Simulation summary

1. Ti<sub>2</sub>SSe<sub>3</sub> [P3m1]: PBE+D3(BJ) density ρ 4.943 g/cc, mean NN distance 2.514 Å, cell parameter a 3.414 Å, lattice parameter c 12.14 Å, mean Ti-site bond distance (CN = 6) 2.528 Å
2. HfSnS2Se2, sheet, +2% uniaxial strain in its plane, at right angles to a shortest lattice vector, other dimensions held: PET-OMAD-S (machine-learned potential) E<sub>strain</sub> 2.871 meV/atom, uniaxial stress (tension positive) 1.115 N/m
3. InAlN<sub>2</sub> [P3m1]: PET-OMAD-S (machine-learned potential) heat of formation -0.64 eV/atom
4. CdZn<sub>3</sub>Te<sub>4</sub> [Cm], at 12 GPa: PBE+D3(BJ) CBM effective mass 0.24 mₑ
5. NbN [P63mc]: DFT-PBEsol density of states within about 0.2 eV of the Fermi energy 0.288 states/eV per atom, Fermi velocity averaged over the Fermi surface 3.279 10⁵ m/s
6. Mg<sub>4</sub>GeSiO<sub>8</sub> [P3m1], on the lattice of Mg4SnSiO8: DFT-r2SCAN CBM effective mass 0.42 mₑ
7. CdInAlSe4, sheet: SevenNet-0 (machine-learned potential) heat of formation -0.62 eV/atom
8. trigonal Al2LuYO6 [P-3m1]: AM05 calculated min. direct gap 3.884 eV